Calculated properties

CaCu₄Zn₂ in I4/mmm, (101) surface, 11.7 Å slab by HSE06 (remark: doubtful) => DOS near E_F (about ±0.2 eV) 0.241 states/eV per atom
ScHfCo4 in F-43m, neutral Hf vacancy, 24-atom cell by HSE06 => DOS near E_F (about ±0.4 eV) 0.461 states/eV per atom, spin polarisation in the vicinity of the Fermi level -10.62 %, total magnetic moment per cell 20.37 μ_B, highest spin magnetic moment among all atomic sites 1.996 μ_B
Mg2Zn8Se2TeS7 in Pm by PBEsol+D3(BJ) => m_h* (harmonic average over directions) 0.367 m₀
Ba3In2As4 in C2/m by HSE06 => lattice parameter a 15.09 Å, cell parameter along the b axis 4.473 Å, c 10.32 Å, crystallographic density D_x 5.433 g/cc, average nearest-neighbour interatomic distance 2.841 Å, angle β between the conventional lattice vectors a and c 124.3 deg
Ag5Al4 in I4/mmm, (100) surface, 8.7 Å film by PBEsol => DOS near E_F (about ±0.2 eV) 0.338 states/eV per atom
AgZn₃InS₅ in P1, selenium atom occupying a sulfur lattice site (site 2 of 10), 1 out of 20 by HSE06 => calculated width of the largest electronic gap close to E_F 2.304 eV, calculated energy separation between the highest filled and lowest empty states 2.304 eV
YNiZnSi₂ in I-4m2, (100) surface, 7.8 Å slab by MACE-MPA-0 (machine-learned potential) => surface energy σ 1.46 J m-2
Ta2CrFe3 in R-3m by PBEsol+DMFT => largest screened d-shell local moment in the paramagnetic phase 0.423 μ_B, largest instantaneous d-shell magnetic moment 1.961 μ_B
ordered Ta₁.₅Nb₀.₅CoSi₂ in C2 by r²SCAN => incompressibility 236 GPa
CuAlSnSe₄ in I-4 by DD-r2SCANH => calculated width of the largest electronic gap close to E_F 1.892 eV, calculated energy separation between the highest filled and lowest empty states 1.892 eV [measured: CuAlSnSe4 (tetragonal): band gap 1.9 eV]
Y₂ScGa₉ in P4/mmm by r2SCAN+SOC => DOS near E_F (about ±0.4 eV) 0.362 states/eV per atom
Ba₂HfOS₃ in Immm, (010) surface, 7.5 Å slab by r²SCAN => conduction band minimum below the vacuum level 2.48 eV
C₂N₂H₅Cl in Cmc2₁, sheet, 2 monolayers by r2SCAN+D3(BJ) (remark: doubtful) => conduction band minimum below the vacuum level 2.83 eV
inverse spinel NiMn₂O₄ in Imma, neutral vacant oxygen site (next to 2 Mn and 2 Ni), supercell size: 28 atoms by PBEsol => total magnetic moment per cell 0.001 μ_B, highest spin magnetic moment among all atomic sites 4.133 μ_B
SnZnO₂ in P-1, neutral vacant zinc site (site 1 of 2), 32-atom supercell, referenced to the pure elements by HSE06 => defect formation energy 2.13 eV
MoSCl₃ in P-1, phosphorus atom occupying a sulfur lattice site, 1 out of 8 by DD-r2SCANH => total magnetic moment per cell 7 μ_B, highest spin magnetic moment among all atomic sites 1.158 μ_B